{"formula": "Ru₄Pt₂Ga₇ (112)", "sg": "I4/mmm", "xc": "DFT (r2SCAN)", "γ_surf [J/m^2]": 1.5}
{"formula": "ZrFeP", "sg": "P-62m", "xc": "DFT (r2SCAN)", "net magnetization [μB/atom]": 0.0}
{"formula": "KLaMgTeO₆", "sg": "R3", "xc": "DFT (r2SCAN)", "volume [Å3/atom]": 12}
{"formula": "MgZn₂As₂", "sg": "P-3m1", "case": "hydrogen interstitial", "xc": "the study of a defect (r2SCAN, against HSE06's band edges)", "defect formation enthalpy at mid-gap EF under the growth conditions most favourable to the defect [eV]": 1.80}
{"formula": "Ti₂V₂Mo₆ZnGe₃C₈", "sg": "Aem2", "xc": "DFT (r2SCAN)", "net magnetization [μB/atom]": 0.0}
{"formula": "AgCd₃Pd(PO₄)₃ (010)", "sg": "C2/c", "case": "slab: large", "xc": "the study of adsorption in HSE06 (starting from r2SCAN+rVV10's structures)", "HSE06 adsorption energy of CO [eV]": -0.30}
{"formula": "A15 Nb3Ge", "sg": "Pm-3n", "xc": "DFT (r2SCAN)", "mean formation energy of a set of vacancies [eV]": 1.72}
{"formula": "Na₄B₃C₂₁", "sg": "Amm2", "xc": "DFT (r2SCAN)", "resistivity–mean free path product [10⁻¹⁶ Ω m²]": 40.6, "ρλ figure of merit along the optimum axis [10⁻¹⁶ Ω m²]": 26.9, "spin polarization of the current (negative for minority spin) [%]": 0.00}
{"formula": "SrCe₂O₄", "sg": "Cmcm", "xc": "hybrid DFT (HSE06)", "calculated bandgap [eV]": 1.6}
{"formula": "Ti₄Co₇Si₄ (111)", "sg": "P-43m", "xc": "DFT (r2SCAN)", "γ_surf [J/m^2]": 2.5}
{"formula": "ordered Hf₁.₅Zr₁.₅O₅Se", "sg": "Pc", "xc": "hybrid DFT (HSE06)", "calculated minimum direct band gap [eV]": 2.40}
{"formula": "NiPd2Pt2", "sg": "I4/mmm", "xc": "DFT (r2SCAN)", "density [g/cm3]": 15.38, "energy above the convex hull of competing phases [meV per atom]": 0, "atomization energy per atom [eV atom⁻¹]": 4.94, "electronic DOS g(EF) [per eV per atom]": 0.83}
{"formula": "ordered K₀.₅Na₂.₅As", "sg": "Immm", "case": "hydrogen interstitial", "xc": "the study of a defect (r2SCAN+rVV10, against HSE06's band edges)", "defect formation enthalpy at mid-gap EF under the growth conditions most favourable to the defect [eV]": 0.50}
{"formula": "NbIr₂", "sg": "I4/mmm", "case": "spin-unpolarized", "xc": "DFT (r2SCAN)", "density [g/cm3]": 17.27, "atomization energy per atom [eV atom⁻¹]": 7.26, "electronic DOS g(EF) [per eV per atom]": 1.055}
{"formula": "LaCrTeO₆", "sg": "P-31c", "xc": "DFT (r2SCAN)", "site magnetic moment (max.) [μB]": 2.40, "magnetic polarization J [T]": 0.00, "energy of the lowest non-ferromagnetic order relative to the ferromagnetic state [meV per magnetic atom]": -7}
{"formula": "Co2TiGe", "sg": "Fm-3m", "experimental value": "saturation moment per atom 0.485 μB (L2_1)", "xc": "DFT (r2SCAN)", "site magnetic moment (max.) [μB]": 1.20, "magnetic polarization J [T]": 0.48, "magnitude of the spin polarization at the Fermi level [%]": 100, "energy of the lowest non-ferromagnetic order relative to the ferromagnetic state [meV per magnetic atom]": 140}
{"formula": "Zn3As2O6", "sg": "Pbam", "case": "start: r²SCAN", "xc": "GW (G0W0 from r2SCAN)", "calculated bandgap [eV]": 5.9}
{"formula": "β-brass (CuZn)", "experimental value": "formation enthalpy -23 kJ/mol", "xc": "DFT (r2SCAN)", "formation energy per atom [eV atom⁻¹]": -0.1}
{"formula": "Sr₆Ce₂O₉", "sg": "Cmcm", "case": "gap: HSE06, wavelength: 589, thickness: 500", "xc": "r2SCAN with independent particles and HSE06's gap, where absorption reaches 1 per μm", "remark": "by direct transitions alone, 0.23 eV above the indirect gap", "photon energy at α = 1 × 10⁴ cm⁻¹ [eV]": 2.55}
{"formula": "TmAuS₂", "sg": "R-3m", "xc": "hybrid DFT (HSE06)", "remark": "without spin-orbit coupling", "hole Fermi surface complexity factor (HSE06)": 2.0, "smallest eigenvalue of the HSE06 hole effective mass tensor [m₀]": 0.41, "maximum effective mass of holes over all directions with the HSE06 hybrid functional [m₀]": 0.68, "minimum same-k energy spacing between the topmost valence band and the next near the valence band maximum in HSE06 [eV]": 0.00, "assured hole complexity factor calculated with the HSE06 hybrid functional": 2.0, "assured HSE06 hole DOS effective mass [m₀]": 0.89}
{"formula": "K₂BeSiS₄", "sg": "C2/c", "xc": "hybrid DFT (HSE06)", "calculated bandgap [eV]": 3.7}
{"formula": "half-Heusler MnIrSb (211)", "sg": "F-43m", "xc": "DFT (r2SCAN)", "γ_surf [J/m^2]": 1.4}
{"formula": "ZrTa₂O₇", "sg": "C2/c", "case": "hydrogen interstitial", "xc": "derived from HSE06, and from the study of a defect (r2SCAN, against HSE06's band edges)", "formation energy of H⁺ with the Fermi level at the H donor level [eV]": 1.89}
{"formula": "CsAgI₂", "sg": "Cmcm", "xc": "hybrid DFT (HSE06)", "calculated bandgap [eV]": 3.2}
{"formula": "Bi3Ga2RhO9", "sg": "P-3", "xc": "HSE06+D3", "net magnetization [μB/atom]": 0.0}
{"formula": "KNbSe₂ (0001)", "sg": "P6₃/mmc", "xc": "r2SCAN+rVV10", "ionization energy [eV]": 2.0}
{"formula": "SrLu₂Se₄", "sg": "Pnma", "xc": "DD-r2SCANH with spin-orbit coupling", "DD-r²SCANH Eg(min. direct) − Eg(fundamental) [eV]": 0.00}
{"formula": "Ni₄Si₃B", "sg": "Pm", "xc": "DFT (r2SCAN)", "net magnetization [μB/atom]": 0.0}
{"formula": "Ra₅N₃", "sg": "C2/m", "xc": "r2SCAN+rVV10", "formation energy per atom [eV atom⁻¹]": -0.4}
{"formula": "Sr₆ZrO₈", "sg": "Fm-3m", "xc": "PBE0", "formation energy per atom [eV atom⁻¹]": -3.0}
{"formula": "ThTiO₄", "sg": "I4₁/a", "xc": "DFT (r2SCAN)", "volume [Å3/atom]": 13}
{"formula": "Cu₆SeS₂", "sg": "Fd-3m", "xc": "DFT (r2SCAN)", "formation energy per atom [eV atom⁻¹]": 0.0}